Simulation summary

Formula, System, Theory, Remark, Energy of the vertical 0 → +1 charge transition level measured from the valence band edge of amorphous InGaZnO4 [eV], Energy gained by relaxing the defect in charge state +1 from the geometry of charge state 0 [eV], ΔQ (+1/0) [amu^½ Å]
oxygen vacancy near the a-SiO2/a-InGaZnO4 interface (model 2), "distance to interface 1 = 0.5 Å, in a-InGaZnO4, nearest neighbors 1 × In, 1 × Si, 1 × Zn", DFT-HSE06, one site in one model; a metastable level; the glass itself may hold the carrier; includes a wider rearrangement of the stack; not converged with the cell's size; this method missed its lab check; includes rebonding, 1.09, 1.42, 7.5
V_O near the a-Al2O3/a-InGaZnO4 interface, "interface 1, depth 1.5 Å into a-InGaZnO4, CN(Ga) = 1, CN(In) = 2", DFT-HSE06, one site in one model; a metastable level; the glass itself may hold the carrier; the carrier is trapped on other atoms nearby; this method missed its lab check; includes rebonding, 1.66, 0.88, 6.5